Simulation summary

[DFT-r2SCAN] fergusonite YNbO₄ [C2/c, monoclinic]: lowest q = 0 optical phonon frequency ν_opt (minus sign if imaginary) = 131.1 cm⁻¹, average high-frequency dielectric constant = 4.468, polarization-averaged long-wavelength refractive index = 2.114
[DFT-PBEsol] LuAgTa4O12 [P-1] (remark: doubtful): hole effective mass mh* harmonically averaged over directions = 1.772 m_e
[GFN1-xTB (tight binding)] SiGe [Pmma], +2.4% biaxial strain in the (100) plane, other dimensions held: energy difference ΔE with respect to the unstrained lattice = 13.98 meV/atom, average in-plane normal stress (+ tensile, − compressive) = 3.753 GPa
[DFT-PBEsol] Fe₂Pt₃Ni₃ [P4̄m2, tetragonal]: magnetization M = 1.19 μB per atom